We ran r²SCAN+rVV10 on a lutetium-on-yttrium substitution in triclinic CoY2S2Te2O14 (space group P-1) (1 in 4) (remark: doubtful: it includes the strain energy of another functional's geometry) and found that its substitution energy is 0.3 eV.